r2SCAN+rVV10 gives Cl6CsGeY in P312, no. 149 an electron density of states mass of 2.9 m_e, an effective density of conduction states at 300 K of 1.2e+20 per cm³, a distance to the next conduction band of 0.20 eV, a hole mass of 17 m_e, a hole density of states mass of 15 m_e and an effective density of valence states at 300 K of 1.5e+21 per cm³.

r2SCAN+rVV10 predicts that Cs7O2Br3 in I4/mmm has an electron density of states mass of 0.41 m_e, an effective density of conduction states at 300 K of 6.6e+18 per cm³, a distance to the next conduction band of 0.54 eV, a hole mass of 1.3 m_e, a hole density of states mass of 6.6 m_e and an effective density of valence states at 300 K of 4.3e+20 per cm³.

r2SCAN+U gives V6O11F in P1 an electron density of states mass of 3.2 m_e, an effective density of conduction states at 300 K of 1.5e+20 per cm³, a distance to the next conduction band of its spin of 0.01 eV, a hole mass of 3.3 m_e, a hole density of states mass of 3.2 m_e and an effective density of valence states at 300 K of 1.4e+20 per cm³.

r2SCAN+rVV10 gives rubidium cerium bismuth selenide (Rb3CeBi2Se6) in C2/m, no. 12 an electron density of states mass of 1.2 m_e, an effective density of conduction states at 300 K of 3.5e+19 per cm³, a distance to the next conduction band of its spin of 0.13 eV, a distance to the conduction bottom of the other spin of 0.00 eV, a hole density of states mass of 21 m_e and an effective density of valence states at 300 K of 2.3e+21 per cm³.

r2SCAN+U gives LiMn2GeO6 in P1 an electron density of states mass of 2.7 m_e, an effective density of conduction states at 300 K of 1.1e+20 per cm³, a distance to the next conduction band of its spin of 1.31 eV, a hole mass of 2.6 m_e, a hole density of states mass of 2.5 m_e and an effective density of valence states at 300 K of 1e+20 per cm³.

r²SCAN gives KNa(BH4)2 in R-3m an electron density of states mass of 2.3 m_e, an effective density of conduction states at 300 K of 8.9e+19 per cm³, a distance to the next conduction band of 0.90 eV, a hole mass of 5.3 m_e, a hole density of states mass of 13 m_e and an effective density of valence states at 300 K of 1.2e+21 per cm³.

r2SCAN+U predicts that manganese scandium vanadium oxide (MnSc2VO6) in P1, no. 1 has an electron density of states mass of 14 m_e, an effective density of conduction states at 300 K of 1.3e+21 per cm³, a distance to the next conduction band of its spin of 0.06 eV, a hole mass of 6.1 m_e, a hole density of states mass of 11 m_e and an effective density of valence states at 300 K of 9.5e+20 per cm³.

r2SCAN+U gives Cu2NiO24P6V3 in P1, no. 1 an electron density of states mass of 4.4 m_e, an effective density of conduction states at 300 K of 2.3e+20 per cm³, a distance to the next conduction band of its spin of 0.32 eV, a distance to the conduction bottom of the other spin of 1.62 eV, a hole mass of 50 m_e and a hole density of states mass of 12 m_e.

r2SCAN+rVV10 gives C17H16ClCuN3O2 in P21, no. 4 an electron density of states mass of 16 m_e, an effective density of conduction states at 300 K of 1.6e+21 per cm³, a distance to the next conduction band of its spin of 0.00 eV, a distance to the conduction bottom of the other spin of 1.26 eV, a hole mass of 26 m_e and a hole density of states mass of 13 m_e.

r2SCAN+rVV10 predicts that radium strontium bromide (RaSrBr4) in R-3m, no. 166 has an electron density of states mass of 0.32 m_e, an effective density of conduction states at 300 K of 4.5e+18 per cm³, a distance to the next conduction band of 1.00 eV, a hole mass of 1.2 m_e, a hole density of states mass of 3.7 m_e and an effective density of valence states at 300 K of 1.8e+20 per cm³.

r2SCAN+rVV10 gives IO4SrTc in C2/m, no. 12 an electron density of states mass of 3.8 m_e, an effective density of conduction states at 300 K of 1.9e+20 per cm³, a distance to the next conduction band of 0.10 eV, a hole mass of 2.6 m_e, a hole density of states mass of 9.7 m_e and an effective density of valence states at 300 K of 7.6e+20 per cm³.

r²SCAN predicts that francium mercury fluoride (Fr2HgF4) in I4/mmm, no. 139 has an electron density of states mass of 0.52 m_e, an effective density of conduction states at 300 K of 9.5e+18 per cm³, a distance to the next conduction band of 3.47 eV, a hole mass of 1.6 m_e, a hole density of states mass of 4.0 m_e and an effective density of valence states at 300 K of 2e+20 per cm³.

r2SCAN+U predicts that MnMoF6 in P-1 has an electron density of states mass of 19 m_e, an effective density of conduction states at 300 K of 2.1e+21 per cm³, a distance to the next conduction band of its spin of 1.04 eV, a hole mass of 6.0 m_e, a hole density of states mass of 11 m_e and an effective density of valence states at 300 K of 8.7e+20 per cm³.

r²SCAN predicts that rubidium cadmium neptunium oxide (Rb3CdNp2O9) in P-3m1, no. 164 has an electron density of states mass of 36 m_e, an effective density of conduction states at 300 K of 5.4e+21 per cm³, a distance to the next conduction band of its spin of 0.01 eV, a hole density of states mass of 29 m_e, an effective density of valence states at 300 K of 3.9e+21 per cm³ and a distance to the next valence band of its spin of 0.30 eV.

r2SCAN+rVV10 predicts that barium lutetium indium selenide (Ba2LuInSe5) in Cmc21, no. 36 has an electron density of states mass of 0.28 m_e, an effective density of conduction states at 300 K of 3.7e+18 per cm³, a distance to the next conduction band of 0.52 eV, a hole mass of 1.1 m_e, a hole density of states mass of 1.3 m_e and an effective density of valence states at 300 K of 3.8e+19 per cm³.

r2SCAN+U predicts that rubidium tungsten chloride (RbW3Cl9) in P-3, no. 147 has an electron density of states mass of 11 m_e, an effective density of conduction states at 300 K of 9.7e+20 per cm³, a distance to the next conduction band of its spin of 0.33 eV, a distance to the conduction bottom of the other spin of 0.00 eV, a hole mass of 6.2 m_e and a hole density of states mass of 4.0 m_e.

r2SCAN+rVV10 predicts that Tl2NdTbS4 in P2/m has an electron density of states mass of 1.5 m_e, an effective density of conduction states at 300 K of 4.4e+19 per cm³, a distance to the next conduction band of 0.07 eV, a hole mass of 0.36 m_e, a hole density of states mass of 0.38 m_e and an effective density of valence states at 300 K of 5.9e+18 per cm³.

r2SCAN+rVV10 predicts that potassium tin chloride (K2SnCl4) in Cmmm, no. 65 has an electron density of states mass of 3.3 m_e, an effective density of conduction states at 300 K of 1.5e+20 per cm³, a distance to the next conduction band of 1.10 eV, a hole mass of 4.1 m_e, a hole density of states mass of 4.4 m_e and an effective density of valence states at 300 K of 2.3e+20 per cm³.

r2SCAN+rVV10 predicts that lutetium cadmium selenide (Lu2CdSe4) in Fd-3m, no. 227 has an electron density of states mass of 0.20 m_e, an effective density of conduction states at 300 K of 2.2e+18 per cm³, a distance to the next conduction band of 1.26 eV, a hole mass of 0.78 m_e, a hole density of states mass of 1.9 m_e and an effective density of valence states at 300 K of 6.6e+19 per cm³.

r2SCAN+rVV10 predicts that cesium rubidium lithium iodide (CsRbLiI3) in Cmcm, no. 63 has an electron density of states mass of 0.34 m_e, an effective density of conduction states at 300 K of 4.9e+18 per cm³, a distance to the next conduction band of 0.23 eV, a hole mass of 1.2 m_e, a hole density of states mass of 4.1 m_e and an effective density of valence states at 300 K of 2.1e+20 per cm³.

r²SCAN gives strontium tin oxide (Sr2Sn3O8) in C2/m, no. 12 an electron density of states mass of 0.37 m_e, an effective density of conduction states at 300 K of 5.7e+18 per cm³, a distance to the next conduction band of 3.47 eV, a hole mass of 5.1 m_e, a hole density of states mass of 9.9 m_e and an effective density of valence states at 300 K of 7.8e+20 per cm³.

r²SCAN gives Cs3Ac3PuO8 in R-3m an electron density of states mass of 10 m_e, an effective density of conduction states at 300 K of 8.1e+20 per cm³, a distance to the next conduction band of its spin of 0.10 eV, a hole mass of 5.3 m_e, a hole density of states mass of 8.7 m_e and an effective density of valence states at 300 K of 6.4e+20 per cm³.

r2SCAN+rVV10 gives AlH8N4Rb in P4/n, no. 85 an electron density of states mass of 0.43 m_e, an effective density of conduction states at 300 K of 7e+18 per cm³, a distance to the next conduction band of 1.55 eV, a hole mass of 6.1 m_e, a hole density of states mass of 12 m_e and an effective density of valence states at 300 K of 1e+21 per cm³.

r2SCAN+rVV10 predicts that C26H20B2F8N8Pd in P-1 has an electron density of states mass of 12 m_e, an effective density of conduction states at 300 K of 1.1e+21 per cm³, a distance to the next conduction band of 0.00 eV, a hole mass of 2.3 m_e, a hole density of states mass of 3.3 m_e and an effective density of valence states at 300 K of 1.5e+20 per cm³.

r²SCAN gives NASICON-type CuO12P3Ti2 an electron density of states mass of 8.8 m_e, an effective density of conduction states at 300 K of 6.5e+20 per cm³, a distance to the next conduction band of 0.00 eV, a hole mass of 23 m_e, a hole density of states mass of 20 m_e and an effective density of valence states at 300 K of 2.3e+21 per cm³.

r2SCAN+rVV10 gives BaFTe2Y in P4/mmm, no. 123 an electron density of states mass of 0.41 m_e, an effective density of conduction states at 300 K of 6.5e+18 per cm³, a distance to the next conduction band of 0.27 eV, a hole mass of 0.43 m_e, a hole density of states mass of 0.46 m_e and an effective density of valence states at 300 K of 7.9e+18 per cm³.

r²SCAN gives K4WO5 in P-1 an electron density of states mass of 0.91 m_e, an effective density of conduction states at 300 K of 2.2e+19 per cm³, a distance to the next conduction band of 0.09 eV, a hole density of states mass of 19 m_e, an effective density of valence states at 300 K of 2.1e+21 per cm³ and a distance to the next valence band of 0.00 eV.

r2SCAN+rVV10 gives Pb2Bi2Se2S3 in P-3m1 an electron density of states mass of 0.23 m_e, an effective density of conduction states at 300 K of 2.8e+18 per cm³, a distance to the next conduction band of 0.54 eV, a hole mass of 0.31 m_e, a hole density of states mass of 0.30 m_e and an effective density of valence states at 300 K of 4.1e+18 per cm³.

r²SCAN predicts that MgAl6O10 in Cm has an electron density of states mass of 0.79 m_e, an effective density of conduction states at 300 K of 1.7e+19 per cm³, a distance to the next conduction band of 1.18 eV, a hole mass of 4.0 m_e, a hole density of states mass of 4.8 m_e and an effective density of valence states at 300 K of 2.6e+20 per cm³.

r²SCAN gives Rh2(SO4)3 in R-3 an electron density of states mass of 12 m_e, an effective density of conduction states at 300 K of 1.1e+21 per cm³, a distance to the next conduction band of 0.00 eV, a hole mass of 16 m_e, a hole density of states mass of 19 m_e and an effective density of valence states at 300 K of 2.1e+21 per cm³.

r2SCAN+rVV10 predicts that anti-PbCl2-type Cs2S has an electron density of states mass of 0.34 m_e, an effective density of conduction states at 300 K of 5.1e+18 per cm³, a distance to the next conduction band of 0.08 eV, a hole mass of 2.3 m_e, a hole density of states mass of 3.6 m_e and an effective density of valence states at 300 K of 1.7e+20 per cm³.

r2SCAN+U gives O9S3V in Cc, no. 9 an electron density of states mass of 19 m_e, an effective density of conduction states at 300 K of 2e+21 per cm³, a distance to the next conduction band of its spin of 0.00 eV, a hole mass of 47 m_e, a hole density of states mass of 16 m_e and an effective density of valence states at 300 K of 1.6e+21 per cm³.